Computed values

rock-salt TiN in Fm-3m, S substituting for N, 1 in 16 / r2SCAN / electronic density of states near the Fermi level (within about 0.4 eV) 0.416 states/eV per atom
RuNi2AgAl4 in #123, Li-for-Ag substitution, 1 in 4 / PBE / electronic density of states near the Fermi level (within about 0.4 eV) 0.434 states/eV per atom